FrMn2O4 (P-1) / r²SCAN+U shifted to the HSE06 gap / refractive index approximately perpendicular to (001) at a wavelength of 589 nm 1.97 / refractive index at 589 nm in a direction 5° from the b axis 2.34 / index of refraction for a-polarized light (589 nm) 2.52
Sr2Pd4Ga3Ge (#115) / r2SCAN / optical dielectric constant (real part, 633 nm) -13 / imaginary part of the relative permittivity at 633 nm 10